When Ga2V3S6 in P-3m1 is calculated with r2SCAN, the net magnetization is 0.00 μB per atom.